Calculated properties

Compound & Symmetry & System & Theory & Remark & Result \\
\hline
trinickel aluminide (Ni$_3$Al) & Pm$\bar{3}$m & interstitial nitrogen diffusion, at the highest saddle for diffusion in three dimensions, N next to 3 Ni and 1 Al & r²SCAN & run without spin, though r2SCAN would give the crystal moments & ħω of N (softer of two modes perpendicular to the path, fixed host) 74 meV; higher vibrational energy ħω of N perpendicular to the migration path (host atoms fixed) 99 meV \\
the gas-phase protolysis MoH2(EtCp)2 + HCOOH → MoH(EtCp)2(HCOO) + H2 & - & - & PW6B95-D3(BJ)//ωB97X-D3(BJ) & the same calculation in ωB97M-V missed its lab check on transition metals' reaction enthalpies & ΔH$_{rxn}$ at 298 K -29.4 kJ mol⁻¹ \\
wurtzite Al$_{0.67}$Sc$_{0.33}$N(0001) film sandwiched between Ta-terminated TaN(111) electrodes under short-circuit conditions & - & 8 cation planes thick, ordered alloy with zigzag chains of the rarer cation, rock-salt TaN strained to fit the film, abrupt single-domain model, polarized from bottom to top, with one N moved from the film's outermost layer into the electrode at the bottom interface, one per 55 Å², neutral cell, planes counted from the interface that the polarization points away from & r2SCAN+rVV10 & not checked against measurements; the electrode is strained by up to 5.4%; an electrode reconstructed & layer-resolved out-of-plane cation–anion polar shift (cation layer 7) 0.47 Å; layer-resolved out-of-plane cation–anion polar shift (cation layer 8) 0.44 Å \\
an Al vacancy near the interface of pseudomorphic Al0.25Ga0.75N on GaN(0001) & - & 6.1 Å into the Al0.25Ga0.75N from interface 2, the N face, (000-1), of GaN against Al0.25Ga0.75N, at a site bonded to 4 N, Fermi level at the VBM of GaN, against fcc Al & r²SCAN & one site in one model; the defect moves or rebonds away from this site; not checked against measurements & ΔH$_f$ (q = +4) 9.63 eV; ΔH$_f$ (q = +3) 9.10 eV; ΔH$_f$ (q = +2) 9.40 eV \\
clean Ir(111) & - & C atom (in C7H9; bonded to 3 C, and to Ir of the surface) of the adsorbed product of the step Ru(EtCp)2 → Ru(EtCp)* + EtCp*, coverage 0.98 per nm² & PBEsol ΔSCF on r2SCAN+rVV10 geometries & not checked against measurements; the product may have lower forms & core-level C 1s binding-energy shift (relative to C bonded to 3 C and Ru in gaseous Ru(EtCp)2, after adding the adsorbate-free surface's work function) 0.02 eV \\
a-In-Zn-O (cation ratio In:Zn = 1:2) & - & O atom (bonded to 1 In and 3 Zn; 2.91 Å from the defect) at an O vacancy holding one H (charge +1; as H on metal; the missing O was bonded to 3 In and 2 Zn; nearest metals Zn at 1.9 Å, In at 2.1 Å, In at 2.5 Å, In at 2.7 Å and Zn at 2.7 Å) & HSE06 on r2SCAN geometries & such values missed their lab check; a learned potential made the glass & ¹⁷O quadrupole coupling constant (C_Q) -1.60 MHz \\
a-In-Ga-O (cation ratio In:Ga = 1:5) & - & O atom (bonded to 3 Ga at 1.87 to 1.88 Å), defect-free, quenched sample 4 & LAK on r2SCAN geometries & such values missed their lab check; a learned potential made the glass & ¹⁷O quadrupole coupling constant (C_Q) 6.17 MHz \\
boron nitride (BN) & F$\bar{4}$3m & Ag$_\text{B}$ & DD-RSH-CAM & this charge state isn't settled & shortest Ag–N separation, defect charge -2 1.94 Å; off-center distance of the Ag dopant, charge state -2 0.01 Å \\
third TS in breaking the Si-Si bond of the silicon model cluster SiF$_3$-SiH$_2$SiH$_3$ with OH⁻ ions in water & - & 3 further explicit waters, etchant at 1 mol/L, associative path; at this point: Si-Si breaks & ωB97M-V/SMD//B3LYP-D4 & - & Si–Si(leaving group) Wiberg bond index 0.17; central Si atomic charge (IAO) 2.04 e; IAO-derived partial atomic charge on the Si being displaced -0.34 e \\
Ti & P63/mmc & interstitial Ir & r²SCAN & - & local magnetic moment on Ir 0 μB; Ω$_{rel}$ 16.1 Å^3; shortest Ir-Ti interatomic distance 2.35 Å \\
α-cristobalite SiO$_2$ (101) with a trimethylsiloxy grafting density of 2.4 nm⁻² and a surface OH density of 2.4 nm⁻² & - & C atom (in a molecule with no bond to the surface; bonded to 3 H and C; 0.5 Å below the adsorbate-free surface's top heavy atom) of intact adsorbed Hf(MeCp)2Me(OMe), coverage 0.61 per nm² & PBEsol ΔSCF on r2SCAN+rVV10 geometries & not checked against measurements; one of several forms of this termination & core-level C 1s binding-energy shift (relative to C bonded to 3 H and C in gaseous Hf(MeCp)2Me(OMe), 1.50 Å from its heavy neighbour) -1.47 eV \\
gas-phase ion-pair formation e⁻ + In(SiMe3)Cl2 → In(SiMe3)Cl⁺ (rearranged) + Cl⁻ + e⁻ & - & - & CCSD(T)//ωB97X-D3(BJ) & not checked against measurements & E$_{th}$ (thermochemical, 0 K) 5.33 eV \\
Zn$_7$MgSe$_8$ & F$\bar{4}$3m & P$_\text{Zn}$, an ordered alloy, on the 24g site with 4 Se neighbours at a mean 2.46 Å & r²SCAN & - & shortest P–Se separation, defect charge 0 2.44 Å; off-center distance of the P dopant, charge state 0 0.77 Å; shortest P–Zn separation, defect charge -1 2.37 Å; off-center distance of the P dopant, charge state -1 0.87 Å \\
Si$_3$H$_8$* → SiH$_3$SiH$_2$SiH$_2$* + H* on the Ni-terminated (100) surface of δ-Ni$_2$Si (b < a < c setting) with 2.9 PF$_3$/nm² preadsorbed & - & 1.05 nm² cell & harmonic transition-state theory on optB88-vdW//rev-vdW-DF2 & the same calculation in rev-vdW-DF2 missed its lab check on clean surfaces' barriers; the layer rearranges into a higher form than its reference, and a lower one may exist; an adsorbate has partly split & log10(k$_{rev}$/s⁻¹) at 300 °C, per site at unit coverages 11.8 \\
amorphous In-Ga-Zn oxide (In:Ga:Zn = 3:1:1) & - & O atom (bonded to 2 In and 2 Zn; 3.46 Å from the defect) at an O vacancy (charge +2; the missing O was bonded to 2 In and 2 Zn; nearest metals In at 2.0 Å, In at 2.2 Å, Zn at 2.6 Å, Zn at 2.9 Å and Zn at 3.1 Å) & r²SCAN & such values missed their lab check; a learned potential made the glass; includes a lasting rearrangement of the glass & ¹⁷O quadrupole coupling constant (C_Q) -2.16 MHz; η$_Q$ 0.83 \\
bare, unpassivated NiSi(010) (space group No. 62, Pnma setting, b shortest) & - & surface Ni atom (bonded to 6 Si, and to Hf of the adsorbate; 1.3 Å below the adsorbate-free surface's top heavy atom; one of 2 alike) beside reacted HfI4 (split into HfI2 (on Ni and Si), I (on Ni) and I (on Si)), coverage 0.89 per nm² & PBEsol ΔSCF on r2SCAN+rVV10 geometries & its lab check passed, but had no case like this; the thin slab distorts; the surface is metastable, as it has a lower form; its calibration, in a metal, may not carry over; other products may be lower & Ni 2p3/2 binding energy (referenced to the Fermi level, calibrated to one measured line) 853.14 eV \\